First-principles data

| Formula | Space group | System | Method | Calculated Eg [eV] |
|---|---|---|---|---|
| Mg2Ge0.971C0.029 | Fm-3m | random alloy | DFT-HSE06 | 0.5 |